r2SCAN+rVV10 predicts that BiTe (space group P-3m1) has a width of the photon-energy range with indefinite permittivity of 0.00 eV, a CIE 1976 a,b chroma of 4, a L* value of 87, an a* of -1, a CIELAB yellow-blue coordinate b* of -4 and a fraction of incident solar radiation absorbed by a flat surface of 37 %.
DFT (r2SCAN) gives Nb2ReRh (space group Fm-3m) a density ρ of 12.20 g/cm3, an energy relative to competing phases of 140 meV atom⁻¹, an energy of cohesion of 6.73 eV atom⁻¹ and a DOS(EF) of 0.66 per eV per atom.